{"formula": "P4 Pa1 Sr2 Y1", "sg": "P2/m", "xc": "r2SCAN+rVV10", "electron mass (at 3° from [101]) [m_e]": 0.28, "electron mass (along b) [m_e]": 0.32, "electron mass (at 4° from [10−1]) [m_e]": 1.6}
{"formula": "CeRh2O5", "sg": "Pnma", "xc": "r2SCAN meta-GGA", "electron mass (along a) [m_e]": 13, "electron mass (along c) [m_e]": 47}
{"formula": "Bi3 Br3 Ca1 O4", "sg": "I4mm", "xc": "r2SCAN+rVV10", "electron mass (in the ab plane) [m_e]": 0.24, "electron mass (along c) [m_e]": 1.7}
{"formula": "Cs1 Pt2 Se3", "sg": "R3̄m", "xc": "r2SCAN+rVV10", "electron mass (in the ab plane) [m_e]": 0.34, "electron mass (along c) [m_e]": 0.82}